beta-Si$_3$N$_4$, complex formed by Si-site P and H at an interstitial site, charge -2, atom: N with 1 H at 1.02 Å and 2 Si at 1.69 Å, 1.0 Å from the defect / DFT-r2SCAN / Bader charge of N (ground state): -2.05 e / change in the Bader charge of N (from the perfect crystal): 0.26 e